Calculated properties

TlMn(SeO₄)₂ in C2/m, No. 12
functional: r2SCAN shifted to the HSE06 gap
refractive index at 589 nm (at 19° from a): 1.82
refractive index at 589 nm (along b): 1.88
refractive index at 589 nm (at 17° from c): 1.91

Cs₂NaAsS₄ in C2/m, No. 12
functional: r2SCAN+rVV10
field gradient Vzz (Na): -0.75 ×10²¹ V/m²
field gradient's asymmetry (Na): 0.87
quadrupole coupling size (Na): 1.89 MHz
highest NQR line (Na): 1.06 MHz
field gradient Vzz (As): -2.50 ×10²¹ V/m²
field gradient's asymmetry (As): 0.28

La₂Ru₂Ga₂C in C2/m, No. 12
functional: DFT-r2SCAN
elastic constant (C11): 97.2 GPa
elastic constant (C12): 72.0 GPa
elastic constant (C13): 41.8 GPa
elastic constant (C22): 160 GPa
elastic constant (C23): 59.3 GPa
elastic constant (C33): 153 GPa

TaFe₂Pt₈ in C2/m, No. 12
functional: DFT-r2SCAN
states at the Fermi level per eV per atom of its element (Ta 5d): 0.68
states at the Fermi level per eV per atom of its element (Fe 3d): 0.59
states at the Fermi level per eV per atom of its element (Pt 5d): 0.50

Cs3HoEr2S6 in C2/m
functional: DFT-HSE06
remark: 4f levels left out
calculated band gap: 3.0 eV

SrCoZnP in P4/nmm, No. 129
functional: r2SCAN+rVV10
shear modulus: 18.4 GPa
Young's modulus: 50.0 GPa
Poisson ratio: 0.36
density: 5.11 g/cm³
hydrostatic bulk modulus: 58.6 GPa
universal anisotropy index: 6.9

Sc₄Co₃ in R3̄m, No. 166
functional: DFT-r2SCAN
mean Bader charge (Sc): 1.34 e
mean Bader charge (Co): -1.78 e

CeCrS3 in Pnma
functional: DFT-r2SCAN
magnetisation: 0.060 T

Nd₃MoO₇ in P2₁2₁2₁, No. 19
functional: r2SCAN+U
electrons per atom (filled shells, Nd 5d): 1.2
band centre from the valence band top (filled shells, Nd 5d): -3.36 eV
electrons per atom (filled shells, Mo 4d): 3.5
band centre from the valence band top (filled shells, Mo 4d): -4.65 eV
electrons per atom (filled shells, O 2p): 4.9
band centre from the valence band top (filled shells, O 2p): -3.05 eV

Fe3PtAs8 in P2/m
functional: DFT-r2SCAN
resistivity times mean free path along worst axis: 119 ×10⁻¹⁶ Ω m²
spin polarisation of current: -19 %

Li₃VSe₄ in P4̄3m, No. 215
functional: r2SCAN with spin–orbit coupling
valence spin splitting: 0.00 meV
valence spin splitting coefficient α: 0.07 eV Å
conduction spin splitting: 0.00 meV

NaLi₂CuS₂ in Ibam, No. 72
functional: DFT-r2SCAN
electrons per atom (filled shells, Cu 3d): 9.7
band centre from the valence band top (filled shells, Cu 3d): -1.28 eV
electrons per atom (filled shells, S 3p): 5.3
band centre from the valence band top (filled shells, S 3p): -2.37 eV

NiRh2Pt6 in C2/m
functional: DFT-r2SCAN
field gradient Vzz (Ni): 0.88 ×10²¹ V/m²
field gradient's asymmetry (Ni): 0.90
quadrupole coupling size (Ni): 3.45 MHz
highest NQR line (Ni): 1.94 MHz

CaMgAsCl in R-3m
functional: r2SCAN+rVV10
distance to the next valence band: 0.00 eV

RbPdNp2Se4 in Cmcm
functional: r2SCAN+rVV10
site moments (Pd): -0.17 μB
site moments (Np): 3.54 μB

Ni₇AlAs₂Te₂ in I4/mmm, No. 139
functional: DFT-r2SCAN
states at the Fermi level per eV per atom of its element (Ni 3d): 0.28
states at the Fermi level per eV per atom of its element (Al 3p): 0.11
states at the Fermi level per eV per atom of its element (As 4s): 0.013
states at the Fermi level per eV per atom of its element (As 4p): 0.24
states at the Fermi level per eV per atom of its element (Te 5s): 0.031
states at the Fermi level per eV per atom of its element (Te 5p): 0.46